First-principles data

Q: What does ωB97X-D3(BJ) give for gaseous Sc(NH2)(OiPr)2⁺ (doublet, cation of: amidodiisopropoxoscandium)?
A: The stockholder (Hirshfeld) charge on Sc is 0.91 e, the Hirshfeld charge on the NH2 ligand is 0.33 e, the Hirshfeld charge on each isopropoxo ligand is -0.12 e, the Hirshfeld spin population on the Sc atom is 0.04, the Hirshfeld-integrated spin density on the amide (NH2) ligand is 0.95 and the Hirshfeld spin population on each isopropoxo ligand is 0.00.